First-principles data

Compound, Space group, Case, Method, Result
Mg3ZnCd, Imm2, at 2 GPa, LAK, density of states within about 0.2 eV of the Fermi level 0.262 states/eV per atom
HfAuCuZn, F-43m, -, SCAN, density of states within about 0.2 eV of the Fermi level 0.322 states/eV per atom; mean Fermi velocity 6.150 10⁵ m/s
CaIn3Zn, #107, -, LAK, density of states within about 0.2 eV of the Fermi level 0.197 states/eV per atom
AgAl4, #87, -, mBEEF, density of states within about 0.2 eV of the Fermi level 0.335 states/eV per atom
AgPd, #141, -, WC, density of states within about 0.2 eV of the Fermi level 0.345 states/eV per atom
TaPt2S2Se4, #156, -, HSE06, density of states within about 0.2 eV of the Fermi level 0.211 states/eV per atom
Hf4AlSnC2, #187, -, r2SCAN, density of states within about 0.2 eV of the Fermi level 0.290 states/eV per atom
In2GeSTe2, P3m1, -, r2SCAN, density of states within about 0.2 eV of the Fermi level 0.257 states/eV per atom
rhombohedral BaBiO3, -, +1.6% uniaxial deformation along [0001], rMS-RPBEl, "density of states within about 0.2 eV of the Fermi level 0.089 states/eV per atom; energy relative to the unstrained cell 1.429 meV/atom; uniaxial stress, positive in tension 1.830 GPa"
CaRhNiSi2, #119, -, HSEsol, density of states within about 0.2 eV of the Fermi level 0.407 states/eV per atom
Y6SnGeC2, Fm-3m, -, HSE06, density of states within about 0.2 eV of the Fermi level 0.377 states/eV per atom
SrAgGa3, I4mm, -, HSE06, density of states within about 0.2 eV of the Fermi level 0.311 states/eV per atom